Simulation summary

formula, case, functional, remark, result
Pd at the Rh/TiN coincidence phase boundary with (111) planes facing each other and Ti-terminated TiN, "one solute atom per 1.00 nm², matched at 16:13 surface cells, rotated by 13.9°, TiN strained by -0.4% and -0.4%", RPBE, "the same calculation in r2SCAN missed its lab check; an idealized interface, with no sites tried inside the TiN; the conductor would break within itself first", Rice-Wang change in the work of separation per solute atom (negative if embrittling) (solute on the TiN fracture surface) -1.02 eV
the gas-phase ligand exchange Ta((CH3)3CN)(N(CH3)2)3 + SiH2Cl2 → TaH((CH3)3CN)(N(CH3)2)2 + SiHCl2N(CH3)2, -, r²SCAN-D4//ωB97X-D3(BJ), not checked against measurements, reaction enthalpy at 298 K 17.4 kJ/mol